Q: What does PET-MAD-S 1.6+D3(BJ) (machine-learned potential) give for YFI2 [P63/mmc] (remark: without LO-TO splitting)?
A: The ω_max(Γ) is 308 1/cm.

Q: What does PET-MAD-S 1.6 (machine-learned potential) give for InAu5 [R32, no. 155]?
A: The K_0 is 104 GPa.

Q: What does vdW-DF-cx give for Ir2AsPO8 [Imm2, no. 44] (remark: doubtful: the cell isn't fully relaxed)?
A: The formation energy is -1.19 eV per atom.

Q: What does LDA+SOC give for Ni2AuZn [C2/m]?
A: The magnetic moment per atom is 0.10 μB/atom.